Computed values

AlTi4SiC2 (space group P-6m2, #187), (11-20) surface, 7.6 Å slab by PBEsol => surface energy σ 2.68 J/m²
HfCoSi2 (hafnium cobalt silicide) (space group Cmcm, #63), (001) surface, 13.6 Å slab by GAM (remark: doubtful: it includes the strain energy of another functional's geometry) => surface energy σ 1.96 J/m²
ordered In0.5Ga0.5P0.75As0.25 (space group P3m1, #156), (11-20) surface, 4.0 Å slab by PET-OMAD-S (machine-learned potential) => surface energy σ 0.53 J/m²
Nb2TiC3 (space group C2/m), (010) surface, 14.0 Å film by r²SCAN => surface energy σ 3.42 J/m²
La2Ir (space group P-3m1), (10-10) surface, 10.9 Å film by PET-OMAD-S (machine-learned potential) => surface energy σ 0.93 J/m²
Sr-Rh-Ag compound Sr6Rh2Ag (space group P-31m, #162), (11-20) surface, 14.7 Å slab by PBEsol => surface energy σ 0.63 J/m²
Pt2Te (space group P63/mmc), (10-11) surface, 12.6 Å film by r²SCAN => surface energy σ 1.07 J/m²
Ir-Cu compound Ir8Cu (space group I4/mmm, #139), (100) surface, 16.2 Å slab by HSE06 (remark: doubtful: it includes the strain energy of another functional's geometry) => surface energy σ 3.19 J/m²